First-principles data

At the MACE-MPA-0 (machine-learned potential) level, InLiCs2Cl6 (P4/mmm) (+0.8% biaxial strain in the (001) plane) shows an energy difference ΔE with respect to the unstrained lattice of 0.500 meV/atom and a half-trace of the in-plane stress tensor (compression negative) of 0.309 GPa.

According to PET-MAD-S 1.6 (machine-learned potential), WMoSi4 (C2/m) (-1.5% uniaxial strain along [001]) has an energy difference ΔE with respect to the unstrained lattice of 2.899 meV/atom and a longitudinal stress in uniaxial tension (+) or compression (−) of -4.888 GPa.

At the PET-OMat-S (machine-learned potential) level, Ga6ZnSiN8 (P-42m) (+3.6% shear strain between [110] and [001]) shows an energy difference ΔE with respect to the unstrained lattice of 6.691 meV/atom and a τ of 5.181 GPa.

According to PET-OMat-S+D3(BJ) (machine-learned potential), α-quartz silicon(IV) oxide (P3121) (+1% biaxial strain in the (0001) plane) has an energy difference ΔE with respect to the unstrained lattice of 0.721 meV/atom and a half-trace of the in-plane stress tensor (compression negative) of 0.909 GPa.

At the GFN1-xTB (tight binding) level, MoSSe (P-6m2) (+0.75% biaxial strain in the (0001) plane) (remark: doubtful: it relaxed to a cell whose proportions differ from the given one's by over 8%) shows an energy difference ΔE with respect to the unstrained lattice of 1.128 meV/atom and a half-trace of the in-plane stress tensor (compression negative) of 1.242 GPa.

According to PBE, MgBe3O4 (I-42m) (-1.5% biaxial strain in the (100) plane) has an energy difference ΔE with respect to the unstrained lattice of 3.311 meV/atom and a half-trace of the in-plane stress tensor (compression negative) of -4.216 GPa.

At the PET-OMAD-S (machine-learned potential) level, Si3GeSn2 (Imm2) (+1% biaxial strain in the (001) plane) shows an energy difference ΔE with respect to the unstrained lattice of 1.406 meV/atom and a half-trace of the in-plane stress tensor (compression negative) of 0.893 GPa.

At the SevenNet-0 (machine-learned potential) level, manganous oxide (MnO) (I-4m2) (+1.5% biaxial strain in the (001) plane, other dimensions held) (remark: doubtful: it relaxed to a cell whose proportions differ from the given one's by over 8%) shows an energy difference ΔE with respect to the unstrained lattice of 2.956 meV/atom and a half-trace of the in-plane stress tensor (compression negative) of 2.183 GPa.

At the PET-OMat-S (machine-learned potential) level, FePtNi6 (P4/mmm) (+4.5% biaxial strain in the (001) plane, other dimensions held) shows an energy difference ΔE with respect to the unstrained lattice of 55.25 meV/atom and a half-trace of the in-plane stress tensor (compression negative) of 15.35 GPa.

According to RPBE, germanium(II) sulfide (GeS) (R3m) (-1.5% biaxial strain in the (0001) plane) (remark: doubtful: it relaxed to a cell whose proportions differ from the given one's by over 8%) has an energy difference ΔE with respect to the unstrained lattice of 2.526 meV/atom and a half-trace of the in-plane stress tensor (compression negative) of -1.069 GPa.

According to PBEsol, WTeMoO9 (P3m1) (+1.5% shear strain between [0001] and [1-100]) has an energy difference ΔE with respect to the unstrained lattice of 1.419 meV/atom and a τ of 3.018 GPa.

According to PET-OMat-S (machine-learned potential), Ru5Si3 (Pbam) (+0.8% biaxial strain in the (001) plane) has an energy difference ΔE with respect to the unstrained lattice of 1.680 meV/atom and a half-trace of the in-plane stress tensor (compression negative) of 2.487 GPa.

At the CHGNet 0.3.0 (machine-learned potential) level, MnCuRbS2 (I-4m2) (-4.5% biaxial strain in the (001) plane, other dimensions held) shows an energy difference ΔE with respect to the unstrained lattice of 13.35 meV/atom and a half-trace of the in-plane stress tensor (compression negative) of -2.382 GPa.

At the CHGNet 0.3.0 (machine-learned potential) level, HfO2 (P42/nmc) (+1% biaxial strain in the (001) plane) shows an energy difference ΔE with respect to the unstrained lattice of 3.723 meV/atom and a half-trace of the in-plane stress tensor (compression negative) of 5.265 GPa.

At the MACE-MPA-0 (machine-learned potential) level, InGaAl2O6 (R3) (-0.5% biaxial strain in the (0001) plane) shows an energy difference ΔE with respect to the unstrained lattice of 0.695 meV/atom and a half-trace of the in-plane stress tensor (compression negative) of -2.265 GPa.

At the MEAM (force field) level, Ni2CoFe3 (P4/mmm) (+1% biaxial strain in the (001) plane) shows an energy difference ΔE with respect to the unstrained lattice of 1.643 meV/atom and a half-trace of the in-plane stress tensor (compression negative) of 2.212 GPa.